compound & symmetry & functional & volume [Å³ per atom] \\
\hline
Ba$_3$SeTe$_2$ & P$\bar{3}$m1, no. 164 & LDA & 38 \\